1. Zr2CTl MAX phase: SevenNet-0 (machine-learned potential) bulk modulus 103 GPa
2. ordered W0.5Mo0.5Se2 (P-6m2, #187): r2SCAN+rVV10 bulk modulus 51 GPa
3. Cd3HgSTe3 (Pmm2): PET-OMat-S (machine-learned potential) bulk modulus 37 GPa
4. HfTiNbN3 (P3m1, #156): PET-MAD-S 1.6 (machine-learned potential) bulk modulus 228 GPa